{"formula": "PuHCl3", "sg": "P-1", "xc": "r²SCAN+rVV10", "net magnetization [Bohr magnetons per atom]": 1.00}
{"formula": "Sr8CaCu4Re3O24", "sg": "Pm-3m", "xc": "DFT-r2SCAN", "net magnetization [Bohr magnetons per atom]": 0.03}
{"formula": "Ce2Sc3Si4", "sg": "Pnma", "xc": "DFT-r2SCAN", "net magnetization [Bohr magnetons per atom]": 0.36}
{"formula": "VRu3", "sg": "P63/mmc", "xc": "DFT-r2SCAN", "net magnetization [Bohr magnetons per atom]": 0.08}
{"formula": "ZrNb3Fe8", "sg": "R3m", "xc": "DFT-r2SCAN", "net magnetization [Bohr magnetons per atom]": 1.40}
{"formula": "CaLaCuGaO5", "sg": "Cm", "xc": "r²SCAN+U", "net magnetization [Bohr magnetons per atom]": 0.00}
{"formula": "Am3TaO6Cl3", "sg": "P63/m", "xc": "DFT-r2SCAN", "net magnetization [Bohr magnetons per atom]": 1.31}
{"formula": "CaSc3", "sg": "P-6m2", "xc": "DFT-r2SCAN", "net magnetization [Bohr magnetons per atom]": 0.00}
{"formula": "V2RhIr", "sg": "Amm2", "xc": "DFT-r2SCAN", "net magnetization [Bohr magnetons per atom]": 0.00}
{"formula": "CoFeAlO4", "sg": "P4122", "xc": "r²SCAN+U", "net magnetization [Bohr magnetons per atom]": 0.29, "expt.": "CoFeAlO4 (spinel, Fd-3m): saturation moment per atom 0.133 μB (0 K)"}
{"formula": "K3CeTa2O9", "sg": "P-3m1", "xc": "DFT-r2SCAN", "net magnetization [Bohr magnetons per atom]": 0.07}
{"formula": "La2ZrCo", "sg": "Pnma", "xc": "DFT-r2SCAN", "net magnetization [Bohr magnetons per atom]": 0.00}
{"formula": "Ti3Zn", "sg": "Pm-3n", "xc": "DFT-r2SCAN", "net magnetization [Bohr magnetons per atom]": 0.00}
{"formula": "EuFe4P12", "sg": "Im-3", "xc": "DFT-r2SCAN", "net magnetization [Bohr magnetons per atom]": 0.31}
{"formula": "Cu2MnTi3S8", "sg": "R-3m", "xc": "DFT-r2SCAN", "net magnetization [Bohr magnetons per atom]": 0.35}
{"formula": "Cu3B6O12·H2O", "sg": "Fdd2", "xc": "DFT-r2SCAN", "net magnetization [Bohr magnetons per atom]": 0.08}
{"formula": "Eu(OH)Cl", "sg": "P63mc", "xc": "DFT-r2SCAN", "net magnetization [Bohr magnetons per atom]": 1.75}
{"formula": "CeTe2S", "sg": "Cmcm", "xc": "r²SCAN+rVV10", "net magnetization [Bohr magnetons per atom]": 0.00}
{"formula": "Y2Co2In", "sg": "C2/c", "xc": "DFT-r2SCAN", "net magnetization [Bohr magnetons per atom]": 0.00}
{"formula": "La2Rh4GaSb3", "sg": "P-4m2", "xc": "DFT-r2SCAN", "net magnetization [Bohr magnetons per atom]": 0.07}
{"formula": "CaMnOS", "sg": "P63mc", "xc": "DFT-r2SCAN", "net magnetization [Bohr magnetons per atom]": 0.00}
{"formula": "C10H40Mn2N10S6Sn2", "sg": "P-1", "xc": "r²SCAN+rVV10", "net magnetization [Bohr magnetons per atom]": 0.00}
{"formula": "Fe3ZnSb12", "sg": "R-3", "xc": "DFT-r2SCAN", "net magnetization [Bohr magnetons per atom]": 0.00}
{"formula": "Sr3Mn2AlO9", "sg": "P-3m1", "xc": "r²SCAN+U", "net magnetization [Bohr magnetons per atom]": 0.00}
{"formula": "CeNiC2", "sg": "Amm2", "xc": "DFT-r2SCAN", "net magnetization [Bohr magnetons per atom]": 0.00}
{"formula": "CuGa2O4", "sg": "P4122", "xc": "r²SCAN+U", "net magnetization [Bohr magnetons per atom]": 0.00}
{"formula": "Fe15O16", "sg": "P1", "xc": "r²SCAN+U", "net magnetization [Bohr magnetons per atom]": 0.13}
{"formula": "RaCoO3", "sg": "P63/mmc", "xc": "r²SCAN+U", "net magnetization [Bohr magnetons per atom]": 0.00}
{"formula": "RhPd4In5", "sg": "P4/mmm", "xc": "DFT-r2SCAN", "net magnetization [Bohr magnetons per atom]": 0.02}
{"formula": "Ba2NiRuO6", "sg": "Fm-3m", "xc": "r²SCAN+U", "net magnetization [Bohr magnetons per atom]": 0.40}
{"formula": "Sr3LaTi2O8", "sg": "P1", "xc": "r²SCAN+U", "net magnetization [Bohr magnetons per atom]": 0.00}
{"formula": "Hf2Ti3Ir", "sg": "P63/mmc", "xc": "DFT-r2SCAN", "net magnetization [Bohr magnetons per atom]": 0.15}